Calculated properties

Crystal, Symmetry, System, Theory, Remark, Result
Al2Si2S5O, "Cm, #8", -, r²SCAN+D3(BJ)-ATM, -, formation energy from the elements -1.2 eV/atom
NbScPbBaO6, "R3, #146", -, r²SCAN, -, formation energy from the elements -3.0 eV/atom
samarium chromium molybdenum oxide (Sm2CrMoO8), "I-4m2, #119", +1.5% uniaxial strain parallel to [001], HISS, -, magnetic moment per atom 1.0 μB/atom
KBrI6, C2/m, -, r²SCAN, -, electron band mass 0.22 m0
Ti2MnRu3 intermetallic, "P4/mmm, #123", lattice parameters set to V2MnRu3 values, mBEEF, -, electronic DOS in a window of about ±0.2 eV centered on the Fermi energy 0.635 states/eV per atom; spin polarisation in the vicinity of the Fermi level 63.42 %; maximum local spin moment 3.456 Bohr magnetons
beryllium osmium germanide (Be4OsGe), "F-43m, #216", -, LDA, -, formation energy from the elements -0.2 eV/atom
ZrTi4Se10, P-3m1, -, r²SCAN-L, doubtful: it includes the strain energy of another functional's geometry, formation energy from the elements -1.3 eV/atom
ordered SnW0.5Mo0.5S4, "P3m1, #156", -, r²SCAN0, "doubtful: the step to a band edge, which was taken from another method's bands, may not hold here", theoretical E_gap 1.0 eV